When an ordered monolayer of the amine C4H11N (R-NH2 → RNH2*, R = butyl) on adsorbate-free Ru(0001) surface is calculated with r2SCAN+rVV10 on rev-vdW-DF2 geometries (remark: not checked against measurements; a small difference, which magnifies errors), the differential reaction energy per molecule from 3.97 to 4.54 molecules/nm² (negative = favorable) is -0.7 eV and the differential reaction energy per molecule from 4.54 to 5.29 molecules/nm² (negative = favorable) is -1.2 eV.
When an inhibitor layer of (dimethylamino)trimethylsilane (bound by SiMe3(NMe2) → SiC3H9* + C2H6N*) on clean amorphous HfO2 (1.19 nm² cell) is calculated with ωB97M-V//r2SCAN+rVV10 (remark: r2SCAN+rVV10 missed its lab check on layers' densities and losses; one more molecule would fit; one patch of a glass that a learned potential made; sensitive to the site), the differential reaction energy per molecule between coverages of 0 and 0.8 nm⁻² is -2.26 eV and the differential reaction energy per molecule between coverages of 0.8 and 1.7 nm⁻² is -1.36 eV.